DFT results

## ScPdZn (space group #63)
DFT (r2SCAN) results
ρ_ph(300 K) along the most conductive axis: 12.06 uOhm cm
resistivity anisotropy ρ_max/ρ_min: 1.89
phonon contribution to the resistivity at 77 K (Ziman formula, r2SCAN meta-GGA): 2.91 uOhm cm
temperature coefficient of resistivity (TCR) due to electron-phonon scattering at 300 K, calculated with r2SCAN: 0.358 % per K
Drude momentum relaxation time at T = 300 K calculated with r²SCAN: 11.8 fs
r2SCAN plasma frequency: 4.86 eV

## Zr2Si (space group I4/mcm), spin-orbit: if heavy
DFT (r2SCAN) results
ρ_ph(300 K) along the most conductive axis: 12.04 uOhm cm
resistivity anisotropy ρ_max/ρ_min: 2.61
electrical resistivity due to phonon scattering at 77 K in the Ziman approximation, using r2SCAN with any correction for spin-orbit interaction: 2.44 uOhm cm
(1/ρ)(dρ/dT) of the phonon-limited resistivity at 300 K in r2SCAN with any SOC correction: 0.380 % per K
Drude relaxation time at 300 K (r2SCAN, with any spin-orbit correction): 19.1 fs
r²SCAN intraband plasma frequency with spin-orbit coupling correction, if any: 3.54 eV

## Fe7Ni8Ga (space group #139)
DFT-PBEsol results
ρ_ph(300 K) along the most conductive axis: 3.92 uOhm cm
mean spin polarization of the phonon-limited electrical conductivity: 88 %
abs(mean current spin polarization), e–ph scattering only: 88 %
highest spin polarisation of the phonon-limited conductivity along any direction: 91 %

## Hf2InC MAX phase
DFT (r2SCAN) results
ρ_ph(300 K) along the most conductive axis: 9.15 uOhm cm
resistivity anisotropy ρ_max/ρ_min: 4.99
phonon contribution to the resistivity at 77 K (Ziman formula, r2SCAN meta-GGA): 1.91 uOhm cm
temperature coefficient of resistivity (TCR) due to electron-phonon scattering at 300 K, calculated with r2SCAN: 0.385 % per K
Drude momentum relaxation time at T = 300 K calculated with r²SCAN: 22.3 fs
r2SCAN plasma frequency: 4.19 eV

## GaCr2Te4 (space group #227)
DFT-PBEsol results
ρ_ph(300 K) along the most conductive axis: 93.18 uOhm cm
mean spin polarization of the phonon-limited electrical conductivity: -26 %
abs(mean current spin polarization), e–ph scattering only: 26 %
highest spin polarisation of the phonon-limited conductivity along any direction: 26 %

## Li3Mn4Co5Sb4 (space group P-43m)
DFT-PBEsol results
ρ_ph(300 K) along the most conductive axis: 23.47 uOhm cm
mean spin polarization of the phonon-limited electrical conductivity: 100 %
abs(mean current spin polarization), e–ph scattering only: 100 %
highest spin polarisation of the phonon-limited conductivity along any direction: 100 %

## Rb4O (space group #55), spin-orbit: if heavy
DFT (r2SCAN) results
ρ_ph(300 K) along the most conductive axis: 6.72 uOhm cm
resistivity anisotropy ρ_max/ρ_min: 4.45
electrical resistivity due to phonon scattering at 77 K in the Ziman approximation, using r2SCAN with any correction for spin-orbit interaction: 2.86 uOhm cm
(1/ρ)(dρ/dT) of the phonon-limited resistivity at 300 K in r2SCAN with any SOC correction: 0.348 % per K
Drude relaxation time at 300 K (r2SCAN, with any spin-orbit correction): 62.2 fs
r²SCAN intraband plasma frequency with spin-orbit coupling correction, if any: 2.40 eV

## NbMn2Co4Al (space group #123)
DFT-PBEsol results
ρ_ph(300 K) along the most conductive axis: 20.75 uOhm cm

## Na2BaO (space group #139)
DFT-PBEsol results
ρ_ph(300 K) along the most conductive axis: 7.10 uOhm cm
resistivity anisotropy ρ_max/ρ_min: 91.86
phonon contribution to the electrical resistivity at 77 K (Ziman formula): 1.91 uOhm cm
relative temperature coefficient of the electron-phonon resistivity, d(ln ρ)/dT, at 300 K: 0.354 % per K
electron mean free time in the Drude model at 300 K: 39.1 fs
PBEsol plasma energy: 3.44 eV

## Ni3AlTe2 (space group P63/mmc)
DFT (r2SCAN) results
ρ_ph(300 K) along the most conductive axis: 16.20 uOhm cm
resistivity anisotropy ρ_max/ρ_min: 13.44
phonon contribution to the resistivity at 77 K (Ziman formula, r2SCAN meta-GGA): 3.85 uOhm cm
temperature coefficient of resistivity (TCR) due to electron-phonon scattering at 300 K, calculated with r2SCAN: 0.360 % per K
Drude momentum relaxation time at T = 300 K calculated with r²SCAN: 13.6 fs
r2SCAN plasma frequency: 3.91 eV

## Mn4Ni3As4 (space group #215)
DFT-PBEsol results
ρ_ph(300 K) along the most conductive axis: 37.90 uOhm cm
mean spin polarization of the phonon-limited electrical conductivity: 47 %
abs(mean current spin polarization), e–ph scattering only: 47 %
highest spin polarisation of the phonon-limited conductivity along any direction: 47 %

## TiMnB4 (space group #191)
DFT-PBEsol results
ρ_ph(300 K) along the most conductive axis: 23.22 uOhm cm
abs(mean current spin polarization), e–ph scattering only: 0.00 %
highest spin polarisation of the phonon-limited conductivity along any direction: 0.00 %